Calculations on KSbSnTe3 in P2_1/m with r2SCAN+rVV10 yield a calculated spin-orbit-corrected direct band-gap energy of 0.74 eV. With r2SCAN, we obtain for AcAg(SeO3)2 in R-3 a calculated spin-orbit-corrected direct band-gap energy of 4.00 eV. Calculations on BeI6Li4 in Cc with r2SCAN+rVV10 yield a calculated spin-orbit-corrected direct band-gap energy of 4.19 eV. Calculations on Se2Te in R-3m with r2SCAN+rVV10 yield a calculated spin-orbit-corrected direct band-gap energy of 0.10 eV. With r2SCAN, we obtain for half-Heusler RhSbZr a calculated spin-orbit-corrected direct band-gap energy of 2.15 eV. With r2SCAN+rVV10, we obtain for BiCl6PbTl in P-31c a calculated spin-orbit-corrected direct band-gap energy of 2.37 eV. With r2SCAN, we obtain for Sr2LuPaO6 in P21/c a calculated spin-orbit-corrected direct band-gap energy of 3.39 eV. With r2SCAN, we obtain for Lu2O6W in C2/c a calculated spin-orbit-corrected direct band-gap energy of 2.65 eV.